First-principles data

| Crystal | Case | Theory | Remark | Change in s-orbital occupation in the atomic sphere relative to the same atom in the defect-free structure |
|---|---|---|---|---|
| Ga-Zn-O in the amorphous phase (Ga:Zn at. ratio 1:5) | Zn atom (with a share of the trapped electrons; neighbours O at 1.95, 1.98 and 2.08 Å; nearest metal Ga at 2.40 Å; 4.55 Å from the defect) at interstitial H (charge -1; as a hydroxyl; nearest metals Zn at 2.2 Å, Ga at 2.3 Å, Zn at 2.5 Å, Zn at 2.6 Å and Zn at 2.7 Å) | r²SCAN | a learned potential made the glass; metals trap two of the electrons, and in HSE06 such forms are almost never as stable as charge +1; includes a lasting rearrangement of the glass | 0.08 |
| low-density non-crystalline InGaZnO4 (mass density 4.75 g/cm³) | Zn atom (with a share of the trapped electrons; neighbours O at 1.92 and 2.02 Å; nearest metal Zn at 2.32 Å; 4.16 Å from the defect) at interstitial H (charge -1; as a hydroxyl; nearest metals Zn at 2.4 Å, Zn at 2.4 Å, Zn at 2.5 Å, Zn at 2.5 Å and Ga at 2.6 Å) | r²SCAN | a learned potential made the glass; it may ionize in a larger cell; metals trap two of the electrons, and in HSE06 such forms are almost never as stable as charge +1 | 0.10 |
| non-crystalline In–Ga–Zn oxide with [In]:[Ga]:[Zn] = 5:1:6 | In atom (with a share of the trapped electrons; neighbours O at 2.14, 2.27, 2.34 and 2.42 Å; nearest metal Zn at 2.84 Å; 1.57 Å from the defect) at an O vacancy holding one H (charge -1; as H on metal; the missing O was bonded to 2 In and 2 Zn; nearest metals In at 1.6 Å, In at 1.9 Å, In at 2.5 Å, Zn at 2.5 Å and Zn at 2.8 Å) | r²SCAN | a learned potential made the glass; it may ionize in a larger cell; metals trap two of the electrons, and in HSE06 such forms are almost never as stable as charge +1; includes a lasting rearrangement of the glass | 0.16 |
| non-crystalline In–Ga–Zn oxide with [In]:[Ga]:[Zn] = 10:1:1 | In atom (with a share of the trapped electrons; neighbours O at 2.16, 2.17, 2.35 and 2.48 Å; nearest metal Zn at 2.57 Å; 2.58 Å from the defect) at interstitial H (charge -1; as a hydroxyl; nearest metals In at 2.6 Å, Ga at 2.6 Å, Ga at 2.8 Å, In at 2.8 Å and In at 3.1 Å) | r²SCAN | a learned potential made the glass; it may ionize in a larger cell; metals trap two of the electrons, and in HSE06 such forms are almost never as stable as charge +1; includes a lasting rearrangement of the glass | 0.17 |
| amorphous In-Ga-Zn oxide (In:Ga:Zn = 1:3:2) | In atom (with a share of the trapped electrons; neighbours O at 2.07, 2.20, 2.28 and 2.44 Å; nearest metal Ga at 2.57 Å; 2.84 Å from the defect) at interstitial H (charge -1; as a hydroxyl; nearest metals Ga at 2.4 Å, Ga at 2.5 Å, Zn at 2.6 Å, Zn at 2.7 Å and In at 2.8 Å) | r²SCAN | a learned potential made the glass; metals trap two of the electrons, and in HSE06 such forms are almost never as stable as charge +1 | 0.10 |
| amorphous In-Ga-Zn oxide (In:Ga:Zn = 3:2:1) | In atom (with a share of the trapped electrons; neighbours O at 2.27, 2.28, 2.51 and 2.64 Å; nearest metal In at 2.96 Å; 1.62 Å from the defect) at an O vacancy (charge 0; the missing O was bonded to 2 In and 1 Zn; nearest metals In at 1.6 Å, In at 2.3 Å, Ga at 2.8 Å, Zn at 2.9 Å and Ga at 3.4 Å) | r²SCAN | a learned potential made the glass | 0.29 |
| In-Zn-O in the amorphous phase (In:Zn at. ratio 1:1) | In atom (with a share of the trapped electrons; neighbours O at 2.12, 2.15, 2.20 and 2.33 Å; nearest metal In at 2.95 Å; 5.94 Å from the defect) at interstitial H (charge -1; as a hydroxyl; nearest metals Zn at 2.2 Å, Zn at 2.4 Å, In at 2.6 Å, In at 2.6 Å and In at 2.7 Å) | r²SCAN | a learned potential made the glass; metals trap two of the electrons, and in HSE06 such forms are almost never as stable as charge +1; includes a lasting rearrangement of the glass | 0.07 |
| non-crystalline In–Ga–Zn oxide with [In]:[Ga]:[Zn] = 4:1:1 | In atom (with a share of the trapped electrons; neighbours O at 2.15, 2.21, 2.24 and 2.35 Å; nearest metal Ga at 2.71 Å; 4.44 Å from the defect) at an O vacancy holding one H (charge -1; as H on metal; the missing O was bonded to 2 In and 2 Ga; nearest metals Ga at 1.8 Å, Ga at 2.2 Å, In at 2.3 Å, In at 2.3 Å and Ga at 3.4 Å) | r²SCAN | a learned potential made the glass; the structure isn't a minimum in HSE06; it may ionize in a larger cell; metals trap two of the electrons, and in HSE06 such forms are almost never as stable as charge +1 | 0.16 |
| amorphous In-Ga-Zn oxide (In:Ga:Zn = 4:2:3) | Zn atom (with a share of the trapped electrons; neighbours O at 1.92, 2.01 and 2.09 Å; nearest metal In at 2.65 Å; 4.87 Å from the defect) at interstitial H (charge -1; as a hydroxyl; nearest metals In at 2.6 Å, In at 2.8 Å, Zn at 2.8 Å, In at 2.9 Å and Zn at 3.0 Å) | r²SCAN | a learned potential made the glass; it may ionize in a larger cell; metals trap two of the electrons, and in HSE06 such forms are almost never as stable as charge +1 | 0.09 |
| In-Ga-O in the amorphous phase (In:Ga at. ratio 2:1) | In atom (with a share of the trapped electrons; neighbours O at 2.05, 2.09, 2.15 and 2.23 Å; nearest metal In at 2.91 Å; 2.16 Å from the defect) at an O vacancy holding one H (charge -1; as H on metal; the missing O was bonded to 3 In and 1 Ga; nearest metals In at 1.7 Å, Ga at 2.2 Å, In at 2.2 Å, Ga at 2.5 Å and Ga at 3.5 Å) | r²SCAN | a learned potential made the glass; metals trap two of the electrons, and in HSE06 such forms are almost never as stable as charge +1 | 0.05 |
| non-crystalline In–Ga–Zn oxide with [In]:[Ga]:[Zn] = 3:1:1 | Zn atom (with a share of the trapped electrons; neighbours O at 1.89, 1.98 and 2.27 Å; nearest metal Ga at 2.33 Å; 1.76 Å from the defect) at an O vacancy holding one H (charge -1; as H on metal; the missing O was bonded to 2 In and 1 Zn; nearest metals Ga at 1.1 Å, Zn at 1.8 Å, Zn at 2.0 Å, In at 3.3 Å and Zn at 3.4 Å) | r²SCAN | a learned potential made the glass; it may ionize in a larger cell; metals trap two of the electrons, and in HSE06 such forms are almost never as stable as charge +1 | 0.14 |
| In-Zn-O in the amorphous phase (In:Zn at. ratio 5:1) | In atom (with a share of the trapped electrons; neighbours O at 2.08, 2.20, 2.21 and 2.28 Å; nearest metal Zn at 2.98 Å; 2.12 Å from the defect) at an O vacancy (charge 0; the missing O was bonded to 4 In; nearest metals In at 2.0 Å, In at 2.1 Å, In at 2.3 Å, In at 2.4 Å and In at 3.5 Å) | r²SCAN | a learned potential made the glass; it may ionize in a larger cell | 0.11 |